First-principles data

Q: What does DFT (r2SCAN) give for the lithium calcium manganese nitride Li4Ca3Mn2N6 [C2/m, #12]?
A: The mean Bader charge (Li) is 0.86 e, the mean Bader charge (Ca) is 1.44 e, the mean Bader charge (Mn) is 1.31 e and the mean Bader charge (N) is -1.73 e.

Task: estimate the r2SCAN+rVV10 result for the sodium gold iodide NaAuI2 [R-3m, #166].
Answer: mean Bader charge (Na) 0.86 e, mean Bader charge (Au) 0.03 e and mean Bader charge (I) -0.45 e

Task: estimate the DFT (r2SCAN) result for the barium yttrium aluminum oxide Ba3YAl2O8 [P2/c, #13].
Answer: mean Bader charge (Ba) 1.58 e, mean Bader charge (Y) 2.22 e, mean Bader charge (Al) 2.54 e and mean Bader charge (O) -1.51 e

Task: estimate the r2SCAN+rVV10 result for the lithium silver rhodium bromide LiAg2RhBr6 [R3, #146].
Answer: mean Bader charge (Li) 0.91 e, mean Bader charge (Ag) 0.52 e, mean Bader charge (Rh) 0.72 e and mean Bader charge (Br) -0.44 e

Task: estimate the r2SCAN+rVV10 result for Y6Si2SbTe3 [C2/m, #12].
Answer: mean Bader charge (Y) 1.72 e, mean Bader charge (Si) -2.16 e, mean Bader charge (Sb) -1.79 e and mean Bader charge (Te) -1.41 e

Q: What does DFT (r2SCAN) give for Co2ZrGa intermetallic [P63/mmc, #194]?
A: The mean Bader charge (Co) is -0.71 e, the mean Bader charge (Zr) is 1.55 e and the mean Bader charge (Ga) is -0.13 e.

Task: estimate the DFT (r2SCAN) result for Mg3In11 intermetallic [Immm, #71].
Answer: mean Bader charge (Mg) 1.36 e and mean Bader charge (In) -0.37 e

Task: estimate the DFT (r2SCAN) result for NiPt2Cu2 intermetallic [C2/m, #12].
Answer: mean Bader charge (Ni) 0.36 e, mean Bader charge (Pt) -0.48 e and mean Bader charge (Cu) 0.30 e

Q: What does DFT (r2SCAN) give for Y2Ni3ZnGa4 intermetallic [P-4m2, #115]?
A: The mean Bader charge (Y) is 1.74 e, the mean Bader charge (Ni) is -0.76 e, the mean Bader charge (Zn) is -0.16 e and the mean Bader charge (Ga) is -0.25 e.

Q: What does r2SCAN+rVV10 give for C6H8CdN6O6 [P21/c]?
A: The mean Bader charge (Cd) is 1.39 e, the mean Bader charge (C) is 1.31 e, the mean Bader charge (O) is -1.26 e, the mean Bader charge (N) is -0.96 e and the mean Bader charge (H) is 0.51 e.

Task: estimate the DFT (r2SCAN) result for Cu4Au2Al intermetallic [Cmmm, #65].
Answer: mean Bader charge (Cu) -0.04 e, mean Bader charge (Au) -0.80 e and mean Bader charge (Al) 1.76 e

Q: What does DFT (r2SCAN) give for RuRhPt intermetallic [Imm2, #44]?
A: The mean Bader charge (Ru) is 0.32 e, the mean Bader charge (Rh) is 0.02 e and the mean Bader charge (Pt) is -0.35 e.

Task: estimate the DFT (r2SCAN) result for the lanthanum ruthenium aluminum boride LaRu2Al2B [P4/mmm, #123].
Answer: mean Bader charge (La) 1.47 e, mean Bader charge (Ru) -1.56 e, mean Bader charge (Al) 1.02 e and mean Bader charge (B) -0.39 e

Task: estimate the r2SCAN+rVV10 result for Ba3CaP2Cl2 [Cm, #8].
Answer: mean Bader charge (Ba) 1.37 e, mean Bader charge (Ca) 1.49 e, mean Bader charge (P) -1.92 e and mean Bader charge (Cl) -0.88 e

Q: What does DFT (r2SCAN) give for Pd4AlSn intermetallic [Pnma, #62]?
A: The mean Bader charge (Pd) is -0.65 e, the mean Bader charge (Al) is 1.90 e and the mean Bader charge (Sn) is 0.70 e.

Q: What does DFT (r2SCAN) give for the potassium cadmium palladium fluoride KCdPdF6 [Imma, #74]?
A: The mean Bader charge (K) is 0.92 e, the mean Bader charge (Cd) is 1.52 e, the mean Bader charge (Pd) is 1.60 e and the mean Bader charge (F) is -0.67 e.